First-principles data

Within transition-state theory on rev-vdW-DF2//r2SCAN+rVV10, the reaction [C4H9S]* + Ru(tmm)(CO)3 → [C4H9S]Ru(tmm)(CO)2* + CO (Ru(tmm)(CO)3 = tricarbonyl(trimethylenemethane)ruthenium) at a full inhibitor layer of butanethiol (bound by BuSH + OH* → C4H9S* + H2O; 5.2 per nm²) on non-crystalline InGaZnO4 with 6.9 surface OH groups per square nanometer (A = 1.16 nm², P = 10 Pa) (remark: not checked against measurements; a higher saddle may lie on the way; from a constrained structure, not a true saddle; one patch of a glass that a learned potential made; the slab has a lower form; with estimated vibrations) is found to have a log10 of the net rate per site in s⁻¹, ignoring competing reactions (150 °C) of -32.2, a log10 of the net rate per site in s⁻¹, ignoring competing reactions (250 °C) of -26.1 and a log10 of the net rate per site in s⁻¹, ignoring competing reactions (350 °C) of -22.0.